crystal, case, method, remark, transition level above valence band of 4H-SiC (+2/+1) [eV]
interstitial C near the interface of SiO2 on 4H-SiC(11-20), "0.7 Å into the 4H-SiC from interface 2, bonded to 1 C + 3 Si at charge +2, bonded to 1 C + 3 Si at charge -2", TASK, one site in one model; not converged with the cell's size; its depth differs with its charge; the same calculation in HSE06 missed its lab check, 0.02